{"compound": "TiRu6Ga5", "space_group": "Cmmm", "method": "DFT (r2SCAN)", "C11 [GPa]": 374, "C12 [GPa]": 139, "C13 [GPa]": 169, "C22 [GPa]": 380, "C23 [GPa]": 170, "C33 [GPa]": 347}
{"compound": "La2NiPdGe4", "space_group": "Amm2", "method": "DFT (r2SCAN)", "C44 [GPa]": 58.3, "C55 [GPa]": 59.5, "C66 [GPa]": 44.5}